At the DFT (r2SCAN) level, Mg2ZnGa (space group P4/mmm) shows a lightness (L*) of 87, a CIE 1976 a* coordinate of 3, a CIELAB yellow-blue coordinate b* of -7 and a C* value in CIELAB color space of 8. At the DFT (r2SCAN) level, SrGa2(SeO3)4 (space group P-1) shows a V/N of 14 Å^3/atom. At the DFT (r2SCAN) level, La5Y3 (space group Cmmm) shows a shortest La–Y distance of 3.64 Å and a nearest-neighbour La–La distance of 3.68 Å. At the DFT (r2SCAN) level, Hf4CO (space group I4_1md) shows a free-carrier plasma energy without interband screening of 2.91 eV, a minimum unscreened ħω_p over polarizations of 2.49 eV, a lowest plasmon energy of 16.96 eV, an α_s (opaque sample) of 49 %, a T_lum (film thickness 10 nm) of 33 % and a width of the energy range where the principal components of Re ε differ in sign of 0.00 eV.